First-principles data

[LAK on r²SCAN geometries] amorphous Ga-Zn mixed oxide with a molar Ga-to-Zn ratio of 1:1, Zn atom (neighbours O at 1.94, 1.94, 1.98 and 2.15 Å; H at 1.87 Å; nearest metal Ga at 2.98 Å; 1.87 Å from the defect) at interstitial H (charge 0; as H on metal; nearest metals Zn at 1.8 Å, Zn at 1.9 Å, Zn at 3.0 Å, Ga at 3.2 Å and Zn at 3.3 Å) (remark: a learned potential made the glass; the structure isn't a minimum in HSE06; the isotropic part lacks core polarization; this form is never the stable one in HSE06): isotropic ⁶⁷Zn hyperfine coupling constant = -45.8 MHz, smallest-magnitude principal component of the zinc-67 hyperfine interaction = -31.3 MHz, principal ⁶⁷Zn HFCC (middle in magnitude) = -44.6 MHz, largest-magnitude ⁶⁷Zn A-tensor principal component = -61.6 MHz
[r²SCAN] amorphous Ga-Zn mixed oxide with a molar Ga-to-Zn ratio of 1:5, Zn atom (neighbours O at 1.88, 1.91 and 1.96 Å; nearest metal Zn at 2.99 Å; 2.03 Å from the defect) at an O vacancy (charge +1; the missing O was bonded to 1 Ga and 2 Zn; nearest metals Ga at 1.7 Å, Zn at 1.9 Å, Zn at 2.0 Å, Ga at 3.1 Å and Zn at 3.2 Å) (remark: not checked against measurements; a learned potential made the glass; the isotropic part lacks core polarization; this form is never the stable one in HSE06): isotropic ⁶⁷Zn hyperfine coupling constant = 8.9 MHz, smallest-magnitude principal component of the zinc-67 hyperfine interaction = 3.1 MHz, principal ⁶⁷Zn HFCC (middle in magnitude) = 5.9 MHz, largest-magnitude ⁶⁷Zn A-tensor principal component = 17.8 MHz
[LAK on r²SCAN geometries] low-density a-InGaZnO4 (ρ = 5.24 g/cm³), metal with the most spin at interstitial H (charge 0; with a neutral H atom or a hole on O) (remark: a learned potential made the glass; the isotropic part lacks core polarization; such forms are almost never the stable ones; some sites ionize in HSE06): isotropic ⁶⁷Zn hyperfine coupling (mean over 6 sites where that is Zn) = -50.0 MHz, isotropic ⁶⁷Zn hyperfine coupling (lowest of 6 sites where that is Zn) = -93.0 MHz, isotropic ⁶⁷Zn hyperfine coupling (highest of 6 sites where that is Zn) = -8.0 MHz, scatter (1σ) of the isotropic ⁶⁷Zn hyperfine coupling (over 6 sites where that is Zn) = 33 MHz
[HSE06 on r²SCAN geometries] amorphous In-Ga-Zn oxide (In:Ga:Zn = 1:1:2), Zn atom (neighbours O at 1.97, 2.00, 2.04 and 2.05 Å; H at 2.11 Å; nearest metal Zn at 2.85 Å; 2.11 Å from the defect) at interstitial H (charge 0; as H on metal; nearest metals Zn at 1.6 Å, Zn at 2.1 Å, Zn at 2.8 Å, Zn at 3.2 Å and In at 3.3 Å) (remark: a learned potential made the glass; the structure isn't a minimum in HSE06; the isotropic part lacks core polarization; this form is never the stable one in HSE06): isotropic ⁶⁷Zn hyperfine coupling constant = -27.1 MHz, smallest-magnitude principal component of the zinc-67 hyperfine interaction = -24.4 MHz, principal ⁶⁷Zn HFCC (middle in magnitude) = -25.9 MHz, largest-magnitude ⁶⁷Zn A-tensor principal component = -30.9 MHz
[r²SCAN] a-In–Ga–Zn–O with cation ratio In:Ga:Zn = 1:3:6, Zn atom (neighbours O at 1.89, 2.06 and 2.07 Å; nearest metal Zn at 2.64 Å; 1.95 Å from the defect) with the most spin in its sphere at an O vacancy (charge +1; the missing O was bonded to 4 Zn; nearest metals Zn at 1.9 Å, Zn at 2.0 Å, Zn at 2.8 Å, Zn at 2.9 Å and Zn at 3.2 Å) (remark: not checked against measurements; a learned potential made the glass; the isotropic part lacks core polarization; this form is never the stable one in HSE06): isotropic ⁶⁷Zn hyperfine coupling constant = 382 MHz, smallest-magnitude principal component of the zinc-67 hyperfine interaction = 370 MHz, principal ⁶⁷Zn HFCC (middle in magnitude) = 373 MHz, largest-magnitude ⁶⁷Zn A-tensor principal component = 403 MHz